formula  system  theory  remark  result
(0001) surface of β-Si3N4 with OH and NH coverages of 6.0 and 6.0 nm⁻²  C atom (in C12H33N4Zr; bonded to 3 H and C; C-C 1.51 Å) of reacted Zr(NEtMe)4 (turned into C12H33N4Zr (with H from the slab, on O)), surface coverage 0.67 nm⁻²  r2SCAN ΔSCF on r2SCAN+rVV10 geometries  its lab check passed, but had no case like this; the surface is metastable, as it has a lower form; other products may be lower  C 1s BE (vs. E_vac of the adsorbate-free surface, one-point calibration to experiment) 290.66 eV
bare monoclinic HfO2(001)  C atom (bonded to H, 2 C and Ru, and to Hf of the surface; one of 2 alike) of intact adsorbed Ru(EtCp)2, coverage 0.95 per nm²  HSE06 ΔSCF on r2SCAN+rVV10 geometries  its lab check passed, but had no case like this; the surface is metastable, as it has a lower form; partly dissociated, with a bond stretched by over 18%; a bond of the surface opens  C 1s BE (vs. E_vac of the adsorbate-free surface, one-point calibration to experiment) 290.10 eV
amorphous Al2O3 with 7.2 F atoms/nm²  C atom (bonded to O and 2 C; one of 2 alike) of intact adsorbed hexafluoroacetylacetone (enol), surface coverage 0.90 nm⁻²  r2SCAN ΔSCF on r2SCAN+rVV10 geometries  its lab check passed, but had no case like this; one small patch, and a learned potential made the glass; the surface is metastable, as it has a lower form; less sure, as electrons probably drifted into a level that the hole pulls down  C 1s BE (vs. E_vac of the adsorbate-free surface, one-point calibration to experiment) 294.50 eV
(0001) face of wurtzite-structure ZnO after hydroxylation, carrying 5.6 OH bridges per nm²  C atom (in C6H15InN; bonded to 3 H and N; one of 2 alike) of the adsorbed product of the step O-H* + InMe2(dmp) → O-InMe(dmp)* + CH4 (dmp = 3-dimethylaminopropyl), surface coverage 0.92 nm⁻²  PBEsol ΔSCF on r2SCAN+rVV10 geometries  its lab check passed, but had no case like this; the slab has an unscreened polarization field; the slab's own field lowers the top's lines by roughly 0.2 eV against the substrate's; the product may have lower forms  C 1s BE (vs. E_vac of the adsorbate-free surface, one-point calibration to experiment) 289.31 eV
OH-terminated amorphous InGaZnO4 (6.9 OH nm⁻²)  C atom (in C2H7OSn; bonded to 3 H and Sn; one of 2 alike) of the adsorbed product of the step O-SnMe3* + H2O → O-SnMe2(OH)* + CH4 (earlier: SnMe4 binds at O-H and loses Me as CH4), surface coverage 0.86 nm⁻²  r2SCAN ΔSCF on r2SCAN+rVV10 geometries  its lab check passed, but had no case like this; one small patch, and a learned potential made the glass; the surface is metastable, as it has a lower form; the product may have lower forms  C 1s BE (vs. E_vac of the adsorbate-free surface, one-point calibration to experiment) 289.42 eV
silanol-terminated SiO2 (α-cristobalite, (101) face) with 4.9 single ≡Si–OH sites per nm²  C atom (in C6H18ClInSbSi2; bonded to 3 H and Si; one of 6 alike) of the adsorbed product of the step O-InCl2* + Sb(SiMe3)3 → O-InCl(Sb(SiMe3)2)* + SiMe3Cl (earlier: InCl3 monomer binds at O-H and loses Cl as HCl), surface coverage 0.61 nm⁻²  r2SCAN ΔSCF on r2SCAN+rVV10 geometries  its lab check passed, but had no case like this; the product may have lower forms; less sure, as electrons probably drifted into a level that the hole pulls down  C 1s BE (vs. E_vac of the adsorbate-free surface, one-point calibration to experiment) 289.74 eV
OH-terminated MgO(111) with a bridging OH density of 13.1 nm⁻²  C atom (in C5H7O2, which has no bond to the surface; bonded to H and 2 C) of reacted acetylacetone (enol) (split into C5H7O2 (with no bond to the surface) and H (on O)), surface coverage 1.09 nm⁻²  r2SCAN ΔSCF on r2SCAN+rVV10 geometries  other products may be lower  C 1s BE (vs. E_vac of the adsorbate-free surface, one-point calibration to experiment) 287.44 eV
clean GaN(10-10)  C atom (in CH3Ga; bonded to 3 H and Ga) of reacted GaMe3 (split into CH3Ga (on Ga and N) and 2 × CH3 (on Ga)), surface coverage 1.01 nm⁻²  HSE06 ΔSCF on r2SCAN+rVV10 geometries  its lab check passed, but had no case like this; other products may be lower  C 1s BE (vs. E_vac of the adsorbate-free surface, one-point calibration to experiment) 289.77 eV
pristine β-Ga2O3(010)  C atom (in C6H16NSi; bonded to 3 H and C; one of 4 alike) of reacted SiH3(NiPr2) (split into C6H16NSi (on Ga and O) and H (on Ga)), surface coverage 0.73 nm⁻²  HSE06 ΔSCF on r2SCAN+rVV10 geometries  its lab check passed, but had no case like this; the surface is metastable, as it has a lower form; other products may be lower  C 1s BE (vs. E_vac of the adsorbate-free surface, one-point calibration to experiment) 290.81 eV
bare Ge(100), with buckled dimers (p(2×2))  C atom (bonded to 2 F and C, and to Ge of the surface; C-F 1.37 Å, C-C 1.50 Å, C-surface Ge 2.05 Å) of intact adsorbed hexafluorobutadiene, coverage 0.78 per nm²  r2SCAN ΔSCF on r2SCAN+rVV10 geometries  its lab check passed, but had no case like this  C 1s BE (vs. E_vac of the adsorbate-free surface, one-point calibration to experiment) 293.08 eV
pristine copper (100) substrate  C atom (bonded to H, 2 C and Ru; one of 4 alike) of intact adsorbed Ru(EtCp)2, surface coverage 0.99 nm⁻²  RPBE ΔSCF on r2SCAN+rVV10 geometries  its lab check passed, but had no case like this; partly dissociated, with a bond stretched by over 18%; a charge-transfer final state, so the main line may lie higher  C 1s BE (vs. E_F, one-point calibration to experiment) 284.83 eV
pristine palladium (111) substrate  C atom (in C5H5; bonded to H and 2 C, and to Pd of the surface; one of 5 alike) of reacted MgCp2 (split into C5H5Mg (on Pd) and C5H5 (on Pd)), surface coverage 0.95 nm⁻²  r2SCAN ΔSCF on r2SCAN+rVV10 geometries  its lab check passed, but had no case like this; other products may be lower  C 1s BE (vs. E_F, one-point calibration to experiment) 284.08 eV
pristine platinum (111) substrate  C atom (bonded to 3 H and N; one of 6 alike) of intact adsorbed HfCp(NMe2)3, surface coverage 0.94 nm⁻²  RPBE ΔSCF on r2SCAN+rVV10 geometries  its lab check passed, but had no case like this  C 1s BE (vs. E_F, one-point calibration to experiment) 285.17 eV
bare Ir(111)  C atom (in a molecule with no bond to the surface; bonded to 3 H and Si; one of 6 alike) of intact adsorbed SiMe3(NHSiMe3), coverage 0.98 per nm²  PBEsol ΔSCF on r2SCAN+rVV10 geometries  its lab check passed, but had no case like this; at best metastable, as a reacted form is lower; the hole is probably overscreened in this small cell  C 1s BE (vs. E_F, one-point calibration to experiment) 283.79 eV